Calculated properties

Within DFT (PBEsol), wurtzite ZnO (P63mc) (+2% uniaxial strain along [0001], other dimensions held) is found to have a calculated band gap of 0.62 eV. Experimentally, unstrained ZnO (wurtzite, P63mc) has a band gap of 3.2 eV.
cubic ZnS ((001) in-plane biaxial strain of +3%, no out-of-plane cell relaxation) was studied in optB88-vdW, where its calculated band gap equals 1.64 eV. Measurements on unstrained ZnS (zincblende, F-43m) find a band gap of 3.7 eV (300 K).
ZnSiN₂ (#160) ((0001) in-plane biaxial strain of +1.5%, no out-of-plane cell relaxation) was studied in r2SCAN+D4, where its calculated band gap equals 1.02 eV.
antifluorite Li₂Se (P = 6 GPa) was studied in r2SCAN+SOC, where its calculated band gap equals 3.22 eV.
Within DFT-LDA, CdCl2-type CdBr₂ is found to have a calculated band gap of 2.40 eV. Measurements on CdBr2 (R-3m) find a band gap of 4.47 eV.
cubic perovskite CaCsF₃ (#221) was studied in DFT (PBE), where its calculated band gap equals 6.93 eV.
Within DFT (PBE), HfTa₂C₃ (#139) is found to have a calculated band gap of 0.00 eV.
Within HSE06@PBE, C (#227) ((001) in-plane biaxial strain of +2%, no out-of-plane cell relaxation) is found to have a calculated band gap of 4.63 eV. Measurements on unstrained C (diamond, Fd-3m) find a band gap of 5.48 eV (CVD).